Calculations on AlH2(N(CH3)2) adsorbed on Al-terminated θ-CuAl2(001) with RPBE//rev-vdW-DF2 (remark: the same calculation in rev-vdW-DF2 missed its lab check on binding energies; some starts fell apart, so it may be short-lived) yield a free energy of adsorption with harmonic vibrational contributions at 200 °C and 10 Pa of -0.02 eV, a free energy of adsorption with harmonic vibrational contributions at 300 °C and 10 Pa of 0.26 eV and a free energy of adsorption with harmonic vibrational contributions at 400 °C and 10 Pa of 0.54 eV.

Calculations on CH3 adsorbed on Ru(0001) with rev-vdW-DF2 (remark: this method missed its lab check on binding energies) yield a free energy of adsorption with harmonic vibrational contributions at 200 °C and 10 Pa of -1.27 eV, a free energy of adsorption with harmonic vibrational contributions at 300 °C and 10 Pa of -1.02 eV and a free energy of adsorption with harmonic vibrational contributions at 400 °C and 10 Pa of -0.78 eV.

Calculations on cyclo[CH2CH2CH2CHCH]* on Rh(211) with RPBE//rev-vdW-DF2 (remark: the same calculation in rev-vdW-DF2 missed its lab check on binding energies) yield a free energy of adsorption with harmonic vibrational contributions at 200 °C and 10 Pa of 0.58 eV, a free energy of adsorption with harmonic vibrational contributions at 300 °C and 10 Pa of 0.85 eV and a free energy of adsorption with harmonic vibrational contributions at 400 °C and 10 Pa of 1.11 eV.

Calculations on CpH* on Mo(111) with optB88-vdW//rev-vdW-DF2 (remark: the same calculation in rev-vdW-DF2 missed its lab check on binding energies) yield a free energy of adsorption with harmonic vibrational contributions at 200 °C and 10 Pa of -0.91 eV, a free energy of adsorption with harmonic vibrational contributions at 300 °C and 10 Pa of -0.63 eV and a free energy of adsorption with harmonic vibrational contributions at 400 °C and 10 Pa of -0.36 eV.